When gaseous MoBr (name: molybdenum monobromide) is calculated with G0W0@ωB97X-D3(BJ)//ωB97X-D3(BJ) (remark: not checked against measurements), the ionization energy of occupied level 7, counted from the highest, degenerate levels grouped is 11.2 eV and the ionization energy of occupied level 8, counted from the highest, degenerate levels grouped is 22.5 eV. When gaseous BMe(OiPr) (name: isopropoxo(methyl)boron) is calculated with G0W0@ωB97X-D3(BJ)//ωB97X-D3(BJ) (remark: not checked against measurements), the ionization energy of occupied level 7, counted from the highest, degenerate levels grouped is 13.9 eV, the ionization energy of occupied level 8, counted from the highest, degenerate levels grouped is 14.1 eV, the ionization energy of occupied level 9, counted from the highest, degenerate levels grouped is 14.2 eV, the ionization energy of occupied level 10, counted from the highest, degenerate levels grouped is 14.3 eV, the ionization energy of occupied level 11, counted from the highest, degenerate levels grouped is 14.6 eV and the ionization energy of occupied level 12, counted from the highest, degenerate levels grouped is 15.4 eV. We ran G0W0@ωB97X-D3(BJ)//ωB97X-D3(BJ) on gaseous Me2S (name: dimethyl sulfide) and found that its ionization energy of occupied level 7, counted from the highest, degenerate levels grouped is 19.6 eV. When gaseous WF3(OH) (name: trifluoro(hydroxo)tungsten) is calculated with G0W0@ωB97X-D3(BJ)//ωB97X-D3(BJ) (remark: not checked against measurements), the ionization energy of occupied level 7, counted from the highest, degenerate levels grouped is 16.2 eV, the ionization energy of occupied level 8, counted from the highest, degenerate levels grouped is 16.3 eV, the ionization energy of occupied level 9, counted from the highest, degenerate levels grouped is 17.2 eV, the ionization energy of occupied level 10, counted from the highest, degenerate levels grouped is 17.9 eV, the ionization energy of occupied level 11, counted from the highest, degenerate levels grouped is 19.8 eV and the ionization energy of occupied level 12, counted from the highest, degenerate levels grouped is 32.2 eV.